Simulation summary

Q: What does HSE06 give for Cu on Si's site in 3C-SiC [F-43m] (neutral, 3 unpaired electrons) (remark: from a small supercell, whose images affect the defect strongly)?
A: The onsite force constant Φ_ii of the copper atom along any direction is 10.1 eV/Å².